## aqueous-phase scission of the germanium–oxygen bond in GeH2(SiH3)-OH (a molecular model for SiGe) by H2O2 (whose oxygen–oxygen bond stays intact), 3 further explicit waters, etchant at 1 mol/L, associative path
PBE0-D3(BJ)/SMD//B3LYP-D4 results
remark: this method missed its lab check
ΔG‡ at 25 °C (maximum rise in G from the reactants or any prior minimum): 85.0 kJ/mol
log10 of the reaction rate per bond in 1/s from the Eyring equation at 25 °C with 1 M etchant: -2.1